| crystal | symmetry | system | method | result |
|---|---|---|---|---|
| BePo | P63mc, no. 186 | temperature: 900, bands: hse06, carriers: electrons, doping: 19 | AMSET without the carriers' screening of phonons (r²SCAN's bands fitted to HSE06's, with spin-orbit coupling) | Seebeck coefficient with 10¹⁹ electrons per cm³ at 900 K by AMSET -517 μV/K; peak power factor with electrons at 900 K by AMSET 106.1 μW/(cm K²); peak power factor with electrons at 900 K by AMSET along the best axis 129.1 μW/(cm K²); ratio of the best axis's peak power factor with electrons at 900 K by AMSET to the worst axis's at that doping 2.1; peak figure of merit with electrons at 900 K for an assumed lattice 3.12 |
| ScHfN2 | P4/nmm, no. 129 | (1 1 0) surface plane | r2SCAN | work function 1.95 eV |
| SmFeO3 | R3c, no. 161 | - | r²SCAN+U | shear modulus 77 GPa; Young's modulus 198 GPa |
| (OF2)(SF6) | P-1 | - | r²SCAN+rVV10 | energy of formation -1.38 eV per atom |
| CsSrBi | P4/nmm, no. 129 | (0 0 1) surface plane | r2SCAN | surface energy 0.14 J/m² |
| TbBiV2W2O12 | Pc, no. 7 | - | r²SCAN+U | Young's modulus 218 GPa |
| GaHfNbO6 | Pc, no. 7 | - | HSE06 | computed least direct gap 4.80 eV; density 7.30 g/cm³; energy above competing phases 35 meV/atom |
| KBaNb2O6 | Fm-3m | - | r2SCAN | root-mean-square Fermi velocity 6.32 10⁵ m/s; plasma frequency along a 3.83 eV; plasma frequency along b 3.83 eV; plasma frequency along c 3.83 eV |